First-principles data

## a-SiO2/a-InGaZnO4 stack, In atom (bonded to 4 O at 2.00 to 2.47 Å and 1 N at 2.15 Å; bonded to the added N; 0.1 Å into the amorphous SiO2 from the interface) at an O vacancy with added N (charge 0; spin moment 1 μB; 1.3 Å into the amorphous InGaZnO4 from the interface) in a stack
hybrid DFT (HSE06) results
remark: one small model of the interface
intrinsic-atomic-orbital (IAO) charge of In (ground state): 1.25 e

## a-HfO2/a-InGaZnO4 stack, In atom (bonded to 5 O at 2.06 to 2.44 Å and 1 F at 2.11 Å; bonded to the added F; 1.6 Å into the amorphous InGaZnO4 from the interface) at an O vacancy with added F (charge +1; 0.9 Å into the amorphous InGaZnO4 from the interface) in a stack
hybrid DFT (HSE06) results
remark: one small model of the interface; includes a wider rearrangement of the stack
intrinsic-atomic-orbital (IAO) charge of In (ground state): 1.21 e